* Ta₃Al₂C₂ (R3̄m, rhombohedral), (0001) surface: r2SCAN r²SCAN adsorption energy E_ads of molecularly adsorbed H₂O -0.88 eV
* Ba2Th3CSb3 (P63/mcm): r2SCAN volume 30.4 Å3/atom
* Th₄N₅H (P2/m, monoclinic), (001) surface: r2SCAN (remark: on (001), N next to Th, H to N and Th) ΔE‡_diss(NH₃*, r²SCAN) 0.29 eV, transition-state energy ETS for dissociative adsorption of NH₃ (r²SCAN) -0.38 eV
* TlHf₂AsSe₂ (P3̄m1, trigonal): r2SCAN+rVV10 net magnetic moment μ 0.00 μ_B/atom
* beta-ZrSi (Cmcm): r2SCAN weighted surface energy γ̄ (Wulff shape) 1.73 J m⁻², Wulff area fraction of the main facet family 72 %, flatness of the crystal's equilibrium form 1.01, Wulff shape elongation 1.22, Wulff shape sphericity Ψ 0.89, formation energy E_f of 5 nm NPs -0.724 eV per atom
* NaInSi2P4 (I-4): HSE06 net magnetic moment μ 0.00 μ_B/atom
* MgAl₆SiAs₈ (Pmn2₁, orthorhombic): the study of doping limits (r2SCAN, against HSE06's band edges) E_CBM − E_pin for n-type doping 0.74 eV, p-type Fermi-level pinning energy above the valence-band maximum 0.62 eV, min(n-type doping limit below CBM, p-type doping limit above VBM) 0.62 eV
* Li₁₂InAl₃Sb₈ (P4̄, tetragonal): r2SCAN+rVV10 volume 22.6 Å3/atom